DFT results

Ga3Al3TeSe2S3 (space group P31m), +2% biaxial strain in the (0001) plane, other dimensions held
functional: HSE06+D3(BJ)
calculated E$_g$^dir: 2.044 eV
strain energy: 7.698 meV/atom
avg. in-plane stress (+ = tension): 2.549 GPa

gamma-germanium telluride (space group Pnma)
functional: DFT-LDA
remark: doubtful: a label or description may not fit the structure that was computed
calculated E$_g$^dir: 0.534 eV

hexagonal Zr$_2$N$_2$Se (space group P6$_3$/mmc), (0001) biaxial strain, ε = -1%
functional: hybrid DFT (HSE06)
calculated E$_g$^dir: 2.559 eV
strain energy: 3.332 meV/atom
avg. in-plane stress (+ = tension): -3.587 GPa

trigonal CdHgZn$_6$Se$_8$ (space group P3m1), fixed CdHgZn$_6$S$_8$ cell
functional: DD-r²SCANH
calculated E$_g$^dir: 1.868 eV

ScAl7N8 (space group P3m1)
functional: DFT (PBEsol)
calculated E$_g$^dir: 3.015 eV

monoclinic Ba2Sr2AsSbCl2 (space group P2/m, monoclinic)
functional: hybrid DFT (HSE06)
calculated E$_g$^dir: 1.548 eV

Mg3Cd3SeTe5 (space group P3m1)
functional: hybrid DFT (HSE06)
calculated E$_g$^dir: 2.051 eV

monoclinic K2PbHfTe4 (space group P2/m)
functional: hybrid DFT (HSE06)
calculated E$_g$^dir: 1.009 eV
direction-averaged hole mass m$_h$ (harmonic mean): 0.367 m_e